Computed values

crystal & space group & case & method & remark & result & measured \\
\hline
monoclinic InGaO3 & C2/m & +1.6% biaxial strain in the (001) plane & PBEsol & doubtful & hole mass (harmonic mean over directions) 1.902 m_e & - \\
zinc-blende CdTe & F-43m & - & PBE & - & hole mass (harmonic mean over directions) 0.139 m_e & hole mass 0.66 m_e (zincblende) \\
TiSn2Si3O12 & P2 & +2% biaxial strain in the (100) plane & r2SCAN & doubtful & hole mass (harmonic mean over directions) 5.898 m_e & - \\
ordered In$_{0.25}$Ga$_{0.75}$N & Pm & -1% uniaxial strain along [010] & LDA & - & hole mass (harmonic mean over directions) 0.283 m_e & - \\
MgCdZn4S6 & R3m & +1% biaxial strain in the (11-20) plane & LDA & - & hole mass (harmonic mean over directions) 0.539 m_e; energy relative to the unstrained cell 1.413 meV/atom; mean in-plane stress, positive in tension 1.275 GPa & - \\
ordered As$_2$Se$_{1.5}$S$_{1.5}$ & - & sheet, +4% uniaxial strain along a shortest lattice vector, other dimensions held & PBE & - & hole mass (harmonic mean over directions) 0.682 m_e & - \\
Al$_6$Se$_5$S & - & sheet & r2SCAN & doubtful & hole mass (harmonic mean over directions) 2.546 m_e & - \\
indium tantalum chloride InTaCl$_8$ & P2 & - & PBE+D3(BJ) & doubtful & hole mass (harmonic mean over directions) 3.797 m_e & - \\
trisodium phosphate (Na$_3$PO$_4$) & I$\bar{4}$2m & - & LDA & doubtful & hole mass (harmonic mean over directions) 6.668 m_e & - \\
RbScOSe & Pmm2 & - & PBEsol & doubtful & hole mass (harmonic mean over directions) 0.469 m_e & - \\
tetragonal yttrium oxychloride & - & +3% biaxial strain in the (001) plane, other dimensions held & mBJ & doubtful & hole mass (harmonic mean over directions) 1.317 m_e & - \\
Hf2ZrSe6 & - & sheet, +1.5% biaxial strain in its plane & PBEsol & - & hole mass (harmonic mean over directions) 0.170 m_e; energy relative to the unstrained cell 4.469 meV/atom; mean in-plane stress, positive in tension 1.198 N/m & - \\
yttrium scandium gallium nitride YScGaN$_3$ & P3m1 & +2% uniaxial strain along [11-20] & PBEsol & - & hole mass (harmonic mean over directions) 0.633 m_e; energy relative to the unstrained cell 2.244 meV/atom; uniaxial stress, positive in tension 2.929 GPa & - \\
barium strontium titanium oxide Ba$_2$SrTi$_3$O$_9$ & Cmmm & - & vdW-DF-C09 & doubtful & hole mass (harmonic mean over directions) 1.117 m_e & - \\
thallium bromide (TlBr) & Pm$\bar{3}$m & on the lattice of TlCl & PBEsol & - & hole mass (harmonic mean over directions) 0.221 m_e & unstrained TlBr (cubic, Pm-3m): hole mass 0.7 m_e (polaron) \\
HfSiO4 & P321 & - & LDA & - & hole mass (harmonic mean over directions) 1.415 m_e & - \\
cubic aluminum antimonide & - & +2.4% biaxial strain in the (111) plane & PBE & - & hole mass (harmonic mean over directions) 0.148 m_e; energy relative to the unstrained cell 11.11 meV/atom; mean in-plane stress, positive in tension 2.443 GPa & unstrained AlSb (zincblende, F-43m): hole mass 0.4 m_e (300 K) \\
magnesium manganese oxide MgMnO$_2$ & C2/m & - & r2SCAN+rVV10 & doubtful & hole mass (harmonic mean over directions) 1.781 m_e & - \\
ordered In$_{0.5}$Ga$_{0.5}$N & P3m1 & - & revPBE+D3(BJ) & doubtful: the gap is so narrow that the bands may be inverted & hole mass (harmonic mean over directions) 0.120 m_e & - \\
barium lead zirconium oxide BaPbZr$_2$O$_6$ & Pmm2 & - & RPBE & doubtful & hole mass (harmonic mean over directions) 1.753 m_e & - \\
YLuAl2O6 & P-3m1 & +1.6% biaxial strain in the (10-10) plane & mBJ & - & hole mass (harmonic mean over directions) 1.701 m_e & - \\
ordered RbCaAs$_{0.5}$Sb$_{0.5}$ & P4mm & - & LDA & doubtful & hole mass (harmonic mean over directions) 1.139 m_e & - \\
ordered BeS$_{0.8}$Se$_{0.2}$ & I$\bar{4}$m2 & - & PBEsol & - & hole mass (harmonic mean over directions) 0.458 m_e; shear modulus (Hill average) 63.23 GPa; Young's modulus (Hill average) 154.6 GPa; elastic constant C11 188.1 GPa; elastic constant C12 28.76 GPa & - \\
Li2ScSbS4 & C2/m & - & r2SCAN & - & hole mass (harmonic mean over directions) 0.590 m_e & - \\